Crystal	Symmetry	Case	Functional	Linear-response MFA antiferromagnetic transition temperature T_N [K]	Curie-Weiss temperature from linear response [K]	Magnon band width W$_{mag}$ (linear-response method) [meV]	Spin-wave velocity v$_{sw}$ from linear-response theory [km s⁻¹]
La$_{2}$Co$_{3}$	Cmce	transition: Néel	r2SCAN linear response	1401	1101	925	60.4